TaW₂Ti [C2/m] by DFT (PBEsol) -> E_f 0.0 eV/atom
ordered Hg₀.₂Zn₀.₈Se₀.₂Te₀.₈ [Cm] by r2SCAN+SOC (remark: doubtful: it includes the strain energy of another functional's geometry) -> E_f -0.5 eV/atom
RuRh [I4₁/amd] by DFT (PBEsol) -> E_f 0.1 eV/atom
ordered BeCd₀.₅Zn₀.₅Te₂ [P3m1] by AM05 (remark: doubtful: it includes the strain energy of another functional's geometry) -> E_f -0.3 eV/atom